First-principles data

1. a-InGaZnO4 obtained at a quenching rate of 270 K ps⁻¹, In atom (bonded to 6 O at 2.09 to 2.59 Å), pristine, quenched model 2: LAK on r2SCAN geometries (remark: such values missed their lab check, which had only other elements; a learned potential made the glass; the sign means little, as η is near 1) ¹¹⁵In nuclear quadrupole coupling constant (C_Q) -237 MHz